Calculated properties

We ran r2SCAN meta-GGA on ZnInAlSnN₄ [#7] and found that its ΔH_f is -0.47 eV/atom. We ran r2SCAN meta-GGA on LaTiClF₆ [#194] and found that its ΔH_f is -3.80 eV/atom. We ran r2SCAN meta-GGA on TiIrGe [#62] and found that its ΔH_f is -0.78 eV/atom. When Sr₂CaHgMo₄O₁₆ [#81] is calculated with r²SCAN+rVV10, the ΔH_f is -2.50 eV/atom. When LiGaMo₄O₈ [#216] is calculated with r²SCAN+U, the ΔH_f is -2.00 eV/atom. When MoAlSi [Fdd2] is calculated with r2SCAN meta-GGA, the ΔH_f is -0.39 eV/atom. We ran r²SCAN+U+rVV10 on (H₃O)PbFe₅(HSO₄)₆(SO₄)₆ [#1] and found that its ΔH_f is -1.45 eV/atom. We ran r²SCAN+rVV10 on Cs₁₆Cd₈OTe₁₅ [#31] and found that its ΔH_f is -1.09 eV/atom. When Ba₄PdPt₃Si₄ [#187] is calculated with r2SCAN meta-GGA, the ΔH_f is -0.82 eV/atom. When Mn₆C₃Sb₂ [#84] is calculated with r2SCAN meta-GGA, the ΔH_f is -0.04 eV/atom. We ran DFT (PBEsol) on La₄IrCu₂Si₃HCl [#160] and found that its ΔH_f is -0.93 eV/atom. We ran r2SCAN meta-GGA on Ti₂Si [#140] and found that its ΔH_f is -0.71 eV/atom.